First-principles data

| compound | space group | system | theory | remark | result |
|---|---|---|---|---|---|
| bare (10-10)-oriented β-Si3N4 surface | - | surface Si atom (bonded to 4 N; 0.6 Å below the surface's top heavy atom; one of 3 alike) | HSE06 ΔSCF on r²SCAN+rVV10 geometries | its lab check passed, but had no case like this | silicon 2p3/2 ionisation energy referred to the vacuum level and calibrated against one measured line 108.52 eV; Si 2p3/2 relative binding energy (substrate line set to zero) 1.09 eV |
| NiAl | Pm-3m | substitutional Ga on the Al site, rich limits set by the pure elements or spontaneous vacancies, ignoring other compounds | PBEsol on r²SCAN geometries | not checked against measurements | solution energy of Ga under Ni-rich conditions, relative to bulk Ga -0.85 eV; solution energy of Ga under Al-rich conditions, relative to bulk Ga 0.27 eV |
| amorphous SiO2 with 4.1 Si-CH3 per nm² | - | band of the antisymmetric deformation of CH3 bonded to Si (12 modes per cell), 1.5 nm² cell | rev-vdW-DF2 | such values missed their lab check in r2SCAN+rVV10; one small patch, and a learned potential made the glass | intensity-weighted harmonic frequency ΣI_iω_i/ΣI_i 1417 1/cm |
| initially bare AlN(10-10), after replacing 6.5 N per nm² by 3 F each | - | reaction N(surface) + 3/2 F2(g) → 3 F(surface) + 1/2 N2(g), 0.93 nm² cell | RPBE//r²SCAN+rVV10 | not checked against measurements; a rebuilt layer, which a real surface needn't reach | mean reaction energy between zero coverage and this coverage -11.58 eV |
| InGaZnO4 | P2/m | Ir on Ga's site, Ga and Zn ordered in rows, charge +1, spin 1/2, about Cs symmetry, nucleus: In with 6 O at 2.16 to 2.23 Å, 5.0 Å from the atom with the most spin, mean of 2 alike | DD-PBE0 on HSE06 geometries | the isotropic part lacks core polarization | Fermi contact hyperfine parameter a of ¹¹⁵In 3.22 MHz; b(¹¹⁵In) (A∥ = a + 2b) 0.19 MHz |
| isolated neutral He–Ti diatomic system | - | lowest electronic state found, relative to the separate atoms | scalar-relativistic ωB97M-V | not checked against measurements | E_int at R = 0.05 Å 8933.7 eV; E_int at R = 0.07 Å 5684.9 eV; E_int at R = 0.1 Å 3382.0 eV; E_int at R = 0.125 Å 2393.1 eV; E_int at R = 0.15 Å 1784.1 eV; E_int at R = 0.2 Å 1093.5 eV |
| amorphous oxide with a metal composition of In:Ga:Zn = 2:1:2 | - | O atom (bonded to 1 In and 2 Ga at 1.86 to 2.15 Å), defect-free, quenched sample 1 | HSE06 on r²SCAN geometries | such values missed their lab check; a learned potential made the glass | NQCC C_Q for ¹⁷O 4.05 MHz |
| H3PO4-assisted Si-O hydrolysis step in aqueous etching of SiO2 (modeled by the Si(OH)3-OSiH3 cluster) | - | 3 further explicit waters, etchant at 1 mol/L, associative path | PBE0-D3(BJ)/SMD//B3LYP-D4 | this method missed its lab check | Gibbs free energy of association of the separated reactants into the reactant complex at 25 °C 6.2 kJ/mol; G_rel of the 1st TS (forming Si–O bond, 25 °C, zero at separated reactants) 63.1 kJ/mol; ΔG(INT1, adduct) at 25 °C relative to separated reactants 61.7 kJ/mol; G_rel of the 2nd TS (H transfer, 25 °C, reference: reactants at infinite separation) 68.8 kJ/mol; Gibbs energy ΔG of the 2nd intermediate (addition complex) relative to the infinitely separated reactants at 25 °C 67.9 kJ/mol; G(INT3, adduct) − G(separated reactants) at 25 °C 79.4 kJ/mol |
| ligand-exchange equilibrium [Al(H2O)6]³⁺ + C2H4NO2⁻ ⇄ [Al(C2H4NO2)(H2O)4]²⁺ + 2 H2O in aqueous medium | - | ligand, in any protonation state: acetohydroxamate | r²SCAN-D4/SMD//B3LYP-D4 with 12 explicit outer waters | the same calculation in ωB97M-V/SMD missed its lab check; the method's mean absolute error on like measurements is 1.9 log units | lg K for complex formation at 25 °C 8.8 |
| bare molybdenum(110) | - | reaction Ru(tmm)(CO)3 → Ru(tmm)(CO)2* + CO* (Ru(tmm)(CO)3 = tricarbonyl(trimethylenemethane)ruthenium) at a full inhibitor layer of pyridine (bound by pyridine → C5H4N* + ½ H2; 4.6 per nm²), 1.54 nm² cell, gas at 10 Pa | transition-state theory on rev-vdW-DF2//r²SCAN+rVV10 | not checked against measurements; from a constrained structure, not a true saddle; with estimated vibrations | log10[k(250 °C)/s⁻¹] for the adsorbed precursor state reacting -18.2 |
| fragmentation of a free SBr molecule into the S⁻ anion and atomic bromine upon electron capture | - | - | ωB97M-V//ωB97X-D3(BJ) | not checked against measurements | thermochemical threshold E_th(0 K) 0.37 eV |
| Al_In with added H near the a-Al2O3/a-In3GaZn2O8 interface | - | 6.6 Å into the amorphous In3GaZn2O8 from interface 1 | hybrid DFT (HSE06) | one site in one model | total spin magnetisation in charge state +1 0.00 μ_B |
| SiO2/Si0.75Ge0.25(110) strained to Si | - | Si atom (bonded to 4 O at 1.61 to 1.63 Å; 4.9 Å from the defect's centre; 5.0 Å into the amorphous SiO2 from the interface) at a Si dangling bond (backed by three O) (charge 0; spin moment 1 μB; 4.3 Å into the amorphous SiO2 from the interface) in a stack | PBEsol ΔSCF on HSE06 geometries | atoms' shifts narrowly missed their lab check; one small model of the interface; the mean of any spin-split line; the frozen core made Si's shifts 12% too large in test molecules | change in the same atom's Si 2p binding energy on introducing the defect 0.00 eV |
| the third transition state in the aqueous cleavage of the Ti-O bond of Ti(OH)3-OTi(OH)3 (a cluster model of TiO2) by H2PO4⁻ | - | 3 further explicit waters, etchant at 1 mol/L, a path on which the metal first binds the new group; at this point: 2 H transfers | ωB97M-V/SMD//B3LYP-D4 | - | Ti-O Wiberg bond order (bond to the leaving group) 0.53; central Ti atomic charge (IAO) 1.48 e; net atomic charge of the leaving O from IAO population analysis -0.77 e |
| trigonal Te | - | substitutional Ge dopant | DD-RSH-CAM + a hydrogenic model with r²SCAN's band mass | an unsure finite-size correction; not converged with the cell's size; spin-orbit coupling matters here, and is left out; this method missed its lab check | (-/0) thermodynamic transition level above the valence band edge 0.00 eV; (-/0) thermodynamic transition level below the conduction band edge 0.44 eV |
| reaction of gaseous MoF6 with 7/2 SiH3Cl(g) to give solid MoSi2, 3/2 SiF4(g), 7/2 H2(g) and 7/2 HCl(g) | - | - | ωB97M-V with measured sublimation enthalpies and rev-vdW-DF2's formation energy of the solid | this method missed its lab check | ΔH_298K for the reaction -7.72 eV |
| amorphous-phase Ga2O3 | - | O atom (neighbours Ga at 1.80 Å (which has 4 O), Ga at 1.87 Å (3 O), Ga at 2.23 Å (5 O); 2.91 Å from the defect) at an O vacancy (charge +1; the missing O was bonded to 3 Ga; nearest metals Ga at 1.9 Å, Ga at 2.2 Å, Ga at 2.3 Å, Ga at 3.3 Å and Ga at 3.4 Å) | HSE06 on r²SCAN geometries | a learned potential made the glass; this form is never the stable one in HSE06 | atomic s spin population ρ_s in the PAW sphere 0.006 electrons; spin-up minus spin-down p occupancy of the atom's PAW sphere 0.084 electrons |
| fluorosilicate glass (SiOF) with 7 atomic percent fluorine (model composition Si36F8O68) | - | one H2 molecule, at one cell's lowest site, centred 3.13 Å from the nearest atom of the undisturbed glass, closest contact H to O 2.92 Å | rev-vdW-DF2 on r²SCAN+rVV10 geometries | not checked against measurements; the glass is a bond-switching model | solution energy (relative to the free gas, negative if bound) -0.13 eV |
| amorphous oxide with a metal composition of In:Ga:Zn = 1:1:2 | - | O atom (bonded to 2 In and 1 Zn; 3.79 Å from the defect) at an O vacancy holding one H (charge -1; as H on metal; the missing O was bonded to 1 In and 2 Zn; nearest metals Zn at 1.9 Å, Zn at 2.3 Å, Zn at 2.9 Å, In at 2.9 Å and Zn at 3.3 Å) | LAK on r²SCAN geometries | such values missed their lab check; a learned potential made the glass; it may ionize in a larger cell; metals trap two of the electrons, and in HSE06 such forms are almost never as stable as charge +1; includes a lasting rearrangement of the glass | NQCC C_Q for ¹⁷O -4.41 MHz |
| CoSi2 | Fm-3m | free-standing 1.23 nm thick (111) film, 12 atomic layers, both faces Si-terminated and cut 0.77 Å above the next Co layer | RPBE on rescaled r²SCAN geometries | not checked against measurements | E − E_bulk per atom at 0 K 0.173 eV per atom; surface excess energy based on nominal area at 0 K 1.33 J/m2 |
| reaction SiH3N(CH3)2* → SiH2N(CH3)2* + H* on Co/Si-terminated CoSi(100) precovered with 1.3 iPr-amd per nm² | - | 1.56 nm² cell, iPr-amd: N,N'-diisopropylacetamidinate | rev-vdW-DF2 | - | r(Si···H) of the scissile bond in the transition structure 2.22 Å; abs(ν_imag) at the TS, rigid slab 442 1/cm; q_Bader(ads) at the TS -0.26 e; ZPE difference between transition state and initial state -0.06 eV |
| gas-phase dissociative ionization e⁻ + Ta(NtBu)H → TaH⁺ + NtBu + 2 e⁻ | - | - | r²SCAN-D4//ωB97X-D3(BJ) | not checked against measurements; a ground state's spin is unsure; lacks the spin-orbit correction | thermochemical threshold E_th(0 K) 13.24 eV |
| a Ga dangling bond (backed by two As and one O) near the interface of Al2O3 on cation-terminated In0.5Ga0.5As(001) | - | 0.5 Å into the In0.5Ga0.5As from interface 2, the lower cation-terminated (001) face of In0.5Ga0.5As against Al2O3, total charge 0, reaction: Ga-H + HF → Ga-F + H2 | r²SCAN+rVV10 | one path at one site in one model; not checked against measurements | initial-state energy E_IS referenced to the isolated neutral passivated dangling bond and HF(g) -0.59 eV; energy of the transition state with respect to a lone neutral passivated site and a free HF molecule -0.46 eV; energy of the final state with respect to the neutral passivated site alone and a free HF molecule -1.27 eV; reaction energy referenced to isolated reactants, with the products fully separated -1.29 eV |
| otherwise H-covered Si(001)-2×1 | - | band of the Si-Cl stretch of Cl bonded to Si (mixed with the antisymmetric Si-C stretch of C bonded to four Si; skeletal bend at C bonded to four Si; the higher in wavenumber of 2 such; one mode per cell) at the reacting site after the step SiH2Cl2(g) → SiH2Cl* + Cl* (at the two atoms of one dimer (bare Si and bare C)), 2.4 nm² cell | rev-vdW-DF2 | the product may have lower forms | average length of the bonds undergoing the stretching vibration 2.072 Å |